Calculated properties

formula  space group  system  theory  surface formation energy [J m-2]
Zr2Ti2NbN5  C2/m  (100) surface, 4.5 Å film  GGA-PBE  2.39
ordered Mg0.8Zn0.2O(110) slab  #12  11.3 Å film  GGA-PBEsol  2.40
HfTi2N3(001) slab  #71  9.3 Å film  PET-MAD-S 1.6 (machine-learned potential)  3.02
CsBrF6(11-20) slab  #148  11.9 Å film  PET-MAD-S 1.6 (machine-learned potential)  0.11